DFT results

Compound  Space group  System  Theory  Remark  Result
In₂AgNb  P4/mmm  -  MS-B86bl  -  DOS near EF (about ±0.4 eV) 0.344 states/eV per atom
Hf₂GeSb  R3m  neutral point defect Vac(Ge), 28-atom simulation cell  BEEF-vdW  -  DOS near EF (about ±0.4 eV) 0.529 states/eV per atom
Zn₂Ca₂Sr  P4/mbm  point defect Cd(Ca), 12.5% Cd-doped  HISS  -  DOS near EF (about ±0.4 eV) 0.585 states/eV per atom
RhIrY₂  Fm3̄m  point defect Pd(Ir), 1-in-8 replacement  LDA  -  DOS near EF (about ±0.4 eV) 0.437 states/eV per atom
Mo₃W₂Nb  Cmmm  neutral point defect Mo(W), 36-atom simulation cell  PBEsol  -  DOS near EF (about ±0.4 eV) 0.498 states/eV per atom
TiCu3  P63/mmc  -  HISS  -  DOS near EF (about ±0.4 eV) 0.626 states/eV per atom
SnTi₃  Pm3̄m  point defect Si(Ti), 1-in-24 replacement  r²SCAN  -  DOS near EF (about ±0.4 eV) 1.252 states/eV per atom
Hf2In4Ga  P4/mbm  neutral Ga interstitial, 28-atom cell  r²SCAN  -  DOS near EF (about ±0.4 eV) 0.374 states/eV per atom
Co₂FeCr₃Y₂C₂  Fmmm  -  PBEsol  not the ground state  DOS near EF (about ±0.4 eV) 1.009 states/eV per atom; spin polarization near EF -14.74 %; Hill-averaged shear modulus GH 82.56 GPa; polycrystalline Young's modulus (Hill) 213.6 GPa; ω_max(Γ) of the simulation cell 636.9 1/cm; largest atomic spin magnetic moment 1.251 μ_B
HfCuP₂  P4/nmm  point defect Co(Cu), 1-in-8 replacement  HSE06  -  DOS near EF (about ±0.4 eV) 0.226 states/eV per atom
Ti2MnIr2NiAl2  P-4m2  neutral Ir vacancy (site 1 of 2), 32-atom cell  vdW-DF3-opt2  -  DOS near EF (about ±0.4 eV) 0.640 states/eV per atom
IrSr₃BaS₆  R3̄c  -  r²SCAN  doubtful: the average over energy may be far from the value at the Fermi level itself, and can even change the other way  DOS near EF (about ±0.4 eV) 0.566 states/eV per atom
gamma′-AlCu₃  -  point defect Ag(Cu) (site 2 of 2), 1-in-24 replacement  HSE06  -  DOS near EF (about ±0.4 eV) 0.255 states/eV per atom
In₂PtHf₆  P6̄2m  neutral point defect Bᵢ, 27-atom simulation cell  HSE06  -  DOS near EF (about ±0.4 eV) 0.579 states/eV per atom
In₃CuAu₁₂  Amm2  -  TM  -  DOS near EF (about ±0.4 eV) 0.308 states/eV per atom
NbScSi  P4/nmm  neutral point defect Nb(Sc), 24-atom simulation cell  PBEsol  doubtful: the average over energy may be far from the value at the Fermi level itself, and can even change the other way  DOS near EF (about ±0.4 eV) 0.731 states/eV per atom
AlFe  Pm3̄m  point defect Nb(Fe), 1-in-16 replacement  PBEsol  -  DOS near EF (about ±0.4 eV) 1.143 states/eV per atom; spin polarization near EF -40.02 %; total spin moment ms of the cell 6.16 μ_B; largest atomic spin magnetic moment 0.561 μ_B
Al₃Fe₈Sc  P3m1  neutral point defect Vac(Al) (next to 4 Al and 12 Fe), 36-atom simulation cell  PBEsol  -  DOS near EF (about ±0.4 eV) 1.088 states/eV per atom; spin polarization near EF -3.86 %; total spin moment ms of the cell 24.02 μ_B; largest atomic spin magnetic moment 1.366 μ_B
Cu₅Sc  F4̄3m  -  MS2  -  DOS near EF (about ±0.4 eV) 0.532 states/eV per atom
InCu₂Se₂S  Cc  neutral point defect S(Se) (next to 2 Cu and 2 In), 36-atom simulation cell  r²SCAN  -  DOS near EF (about ±0.4 eV) 0.485 states/eV per atom
Lu₂SeS  P4/mmm  -  LDA  -  DOS near EF (about ±0.4 eV) 0.424 states/eV per atom
La2Pd4InAl3  C222  neutral In-on-La antisite, 30-atom cell  PBEsol  -  DOS near EF (about ±0.4 eV) 0.592 states/eV per atom
L12 Al₃Ti  Pm3̄m  point defect Co(Ti), 1-in-8 replacement  r²SCAN  -  DOS near EF (about ±0.4 eV) 0.455 states/eV per atom
Pd₂Co₃  P6₃/mmc  point defect In(Pd), 25% In-doped  AM05  -  DOS near EF (about ±0.4 eV) 1.048 states/eV per atom; spin polarization near EF -65.09 %; total spin moment ms of the cell 11.19 μ_B; largest atomic spin magnetic moment 1.903 μ_B
AlGaNAs  Cm  neutral point defect Al(As) (next to 1 Al and 3 Ga), 36-atom simulation cell  r²SCAN  -  DOS near EF (about ±0.4 eV) 0.124 states/eV per atom
Ni₂La₃N₃Sb₂  I4/mmm  -  HSE03  -  DOS near EF (about ±0.4 eV) 0.206 states/eV per atom
Sc5Pd2As  Fmmm  neutral Pd vacancy, 32-atom cell  HSE06  -  DOS near EF (about ±0.4 eV) 0.591 states/eV per atom
NbTa₃P₄  Imm2  neutral point defect Vac(P) (next to 2 Nb and 4 Ta), 32-atom simulation cell  r²SCAN  -  DOS near EF (about ±0.4 eV) 0.271 states/eV per atom
ZnTiLa₂As₂O₂  P4̄m2  -  PBEsol  -  DOS near EF (about ±0.4 eV) 0.514 states/eV per atom
AlCuCoTa  P4mm  point defect Fe(Co), 1-in-8 replacement  r²SCAN  -  DOS near EF (about ±0.4 eV) 0.595 states/eV per atom
Al₃PtMg₃Ge₂  P6̄2m  point defect Sb(Ge), 1-in-6 replacement  LAK  -  DOS near EF (about ±0.4 eV) 0.151 states/eV per atom
Pd₃PtSe₈  C2/m  neutral point defect Seᵢ, 36-atom simulation cell  HSE06  -  DOS near EF (about ±0.4 eV) 0.280 states/eV per atom